Sc4TiIn3 [I4/mmm] by r²SCAN → average partial charge on scandium by Bader partitioning 1.29 e, average partial charge on titanium by Bader partitioning -0.21 e, average partial charge on indium by Bader partitioning -1.65 e
YNi2GeP [I4mm, #107] by r²SCAN → average partial charge on yttrium by Bader partitioning 1.73 e, average partial charge on nickel by Bader partitioning -0.19 e, average partial charge on germanium by Bader partitioning -0.41 e, average partial charge on phosphorus by Bader partitioning -0.92 e
C2H5IN6PbS [P21/c, #14] by r2SCAN+rVV10 → average partial charge on lead by Bader partitioning 1.23 e, average partial charge on carbon by Bader partitioning 1.20 e, average partial charge on nitrogen by Bader partitioning -0.83 e, average partial charge on hydrogen by Bader partitioning 0.43 e, average partial charge on sulfur by Bader partitioning -0.16 e, average partial charge on iodine by Bader partitioning -0.64 e
EuNb2O6 [Pnma, #62] by r²SCAN → average partial charge on europium by Bader partitioning 1.83 e, average partial charge on niobium by Bader partitioning 2.82 e, average partial charge on oxygen by Bader partitioning -1.25 e